With DFT-PBE, we obtain for Cs2PbCdCl6 in P4/mmm a heat of formation of -1.53 eV/atom.
Calculations on Si3Ge2Sn in Imm2 with DFT-r2SCAN yield a mh* (harmonic average over directions) of 0.145 m_0.
With RPBE, we obtain for a (10-10) slab of w-AlN (16.2 Å thick film) a CBM depth below vacuum of 2.74 eV. As measured, AlN (wurtzite, P63mc) has an electron affinity of 1.9 eV (298 K).
With DFT-PBE, we obtain for Pb at the In position (site 1 of 2) in In2Ga2AlP5 in Cm (sublattice concentration 1/6) (remark: doubtful) a net magnetic moment of the simulation cell (spin only) of 0.361 μB and a largest on-site spin moment of 0.083 μB.
With DFT-PBEsol, we obtain for Ta2NbVO10 in Pm an electron effective mass of 0.79 m_0.
Calculations on MgZnGe2O6 in R3 with DFT-PBE yield a relative permittivity εr (electronic contribution, averaged over directions) of 4.048.
Calculations on a sheet of TaMoSe4 in Cm (2 layers) with DFT-r2SCAN yield a DOS within ~0.2 eV of EF of 0.542 states/eV per atom.
Calculations on the (111) surface of L12 AuCu3 in Pm-3m (4.3 Å film) with MS2 yield a vacuum work function of 5.07 eV.
With DFT-PBEsol, we obtain for HfTiNbVO8 in Pm a mass density of 6.211 g cm⁻³, an average distance from each atom to its closest neighbor of 1.969 Å, a unit cell dimension a of 4.669 Å, a b of 3.042 Å, a unit cell dimension c of 9.378 Å and a lattice parameter β (conventional cell) of 90.43 degrees.
Calculations on Al at the Ga position (5-fold site) in YPtGa3 in I-4m2 (sublattice concentration 1/15) with DFT (LDA) yield a DOS within ~0.4 eV of EF of 0.386 states/eV per atom.
Calculations on Cs2CaHgF6 in Fm-3m with SevenNet-l3i5 (machine-learned potential) yield a heat of formation of -2.76 eV/atom.
Calculations on As at the Te position (site 2 of 2) in Ga2OSTe in Imm2 (sublattice concentration 1/6) with DFT-PBEsol yield an energy of substitution of 1.31 eV.
Calculations on an isolated sheet of Sb4SSe2Te3 in Cm (layer count 3) with r2SCAN+rVV10 (remark: doubtful) yield an ionisation energy of 4.20 eV.
Calculations on a (111) slab of L12 ZrIr3 in Pm-3m (11.5 Å thick film) with BLYP yield a vacuum work function of 4.05 eV.
Calculations on a (0001) slab of alpha-quartz SiO2 in P3121 (9.1 Å thick film) with PBE+D3(BJ) (remark: doubtful: it includes the strain energy of another functional's geometry) yield an E_surf of 2.39 J/m2. As measured, SiO2 (quartz, P3121) has a mean surface energy of 0.78 J/m² (powder).
Calculations on Cr at the Fe position in BaFe2Al9 in P6/mmm (sublattice concentration 1/4) with DFT-PBE yield a DOS within ~0.4 eV of EF of 0.521 states/eV per atom, a spin polarization ratio near the Fermi energy of -19.44 %, a net magnetic moment of the simulation cell (spin only) of 3.213 μB and a largest on-site spin moment of 1.617 μB.
Calculations on a neutral Cu interstitial in rock-salt NaCl in Fm-3m (32-atom cell, Na-rich growth conditions) with MACE-MPA-0 (machine-learned potential) yield an E_f of 2.37 eV.
Calculations on a (100) slab of SnSb in I-4m2 (14.9 Å thick film) with AM05 (remark: doubtful: it includes the strain energy of another functional's geometry) yield an E_surf of 0.32 J/m2.
With DFT-r2SCAN, we obtain for TiCrC2 in R-3m a DOS within ~0.4 eV of EF of 0.562 states/eV per atom.
With rev-vdW-DF2, we obtain for a sheet of Fe2SSe in P4mm (1 layer) (remark: doubtful) a vacuum work function of 4.58 eV.
Calculations on CdHgZnS3 in P3m1 with Stillinger-Weber (force field) yield a lowest zone-centre optic mode frequency (negative when imaginary) of 56.38 cm^-1.
With DFT-PBE, we obtain for the (100) surface of Mo2Ga5 in P4/mbm (9.1 Å film) a DOS within ~0.2 eV of EF of 0.529 states/eV per atom.
With DFT-PBEsol, we obtain for RuAsP in Pmn21 (remark: without LO-TO splitting) a highest Γ-point phonon frequency of 460 cm^-1.
Calculations on a (11-20) slab of ordered Sn0.5Si0.5C in P63mc (8.4 Å thick film) with DFT-r2SCAN yield a CBM depth below vacuum of 4.30 eV.